With DFT-LDA, we obtain for the (11-20) corundum-type In$_2$S$_3$ surface (film thickness 13.1 Å) (remark: doubtful: it includes the strain energy of another functional's geometry) a specific surface energy of 0.67 J m-2.